Computed values

(100) Ga₂STe₂ surface [Imm2, no. 44], 6.2 Å thin film by DFT-LDA -> ionization potential 5.5 eV
(11-20) InCuS₂ surface [R3m, no. 160], 7.8 Å thin film by GGA-PBEsol -> ionization potential 4.9 eV [experimental value: InCuS2 (I-42d): ionisation energy = 5.05 eV]